HSE06 hybrid DFT gives the V_Ga–Si_Ga complex in hexagonal gallium mononitride (charge 0, spin 1, about C1 symmetry, nucleus: Ga with 4 N at 1.91 to 1.99 Å, 5.15 Å from the atom with the most spin) (remark: the ground state is unsure; the isotropic part lacks core polarization) an isotropic hyperfine parameter a(⁶⁹Ga) of -55.0 MHz and an anisotropic part (A∥ − a_iso)/2 of the ⁶⁹Ga hyperfine interaction of 0.55 MHz.
DD-PBE0 on HSE06 geometries predicts that the point defect Cr_Ga in monoclinic gallium sesquioxide (charge +1, spin 1, on the Ga site with 6 O at a mean 2.00 Å, about Cs symmetry, nucleus: Ga with 6 O at 1.93 to 2.10 Å, 3.06 Å from the atom with the most spin, mean of 2 alike) (remark: the isotropic part lacks core polarization) has an isotropic hyperfine parameter a(⁶⁹Ga) of 32.0 MHz and an anisotropic part (A∥ − a_iso)/2 of the ⁶⁹Ga hyperfine interaction of 1.42 MHz.
HSE06 hybrid DFT gives the point defect Fe_Ga in InGaZnO4 (indium gallium zinc oxide) [P2/m, monoclinic] (Ga and Zn ordered in rows, charge +1, spin 2, about Cs symmetry, nucleus: Ga with 4 O at 1.87 to 1.91 Å, 3.1 Å from the atom with the most spin) (remark: the isotropic part lacks core polarization) an isotropic hyperfine parameter a(⁶⁹Ga) of 7.82 MHz and an anisotropic part (A∥ − a_iso)/2 of the ⁶⁹Ga hyperfine interaction of 0.95 MHz.
DD-PBE0 on HSE06 geometries gives a vacancy of As next to a vacancy of Ga in zinc-blende GaAs [F-43m] (charge +1, spin 1/2, about Cs symmetry, nucleus: Ga with 4 As at 2.44 to 2.50 Å, 5.91 Å from the atom with the most spin, mean of 2 alike) (remark: sensitive to the k-mesh; the isotropic part lacks core polarization) an isotropic hyperfine parameter a(⁶⁹Ga) of 42.8 MHz and an anisotropic part (A∥ − a_iso)/2 of the ⁶⁹Ga hyperfine interaction of 7.02 MHz.
r²SCAN on HSE06 geometries predicts that the point defect P_i in cubic gallium monophosphide (charge 0, spin 1/2, about Cs symmetry, nucleus: Ga with 4 P at 2.24 to 2.40 Å, 2.24 Å from the atom with the most spin) (remark: the isotropic part lacks core polarization; in a test radical the isotropic part was over 25% off the all-electron value) has an isotropic hyperfine parameter a(⁶⁹Ga) of -44.0 MHz and an anisotropic part (A∥ − a_iso)/2 of the ⁶⁹Ga hyperfine interaction of -3.67 MHz.